First-principles data

Crystal; Space group; Case; Functional; Mean outward shift of the defect site's first shell of neighbours [Å]; Largest shift of a host atom [Å]
BaLa4FeCu4O13; P4/m, #83; V_O^{×} center (next to 2 Fe), 46-atom host supercell; r²SCAN; -0.046; 0.223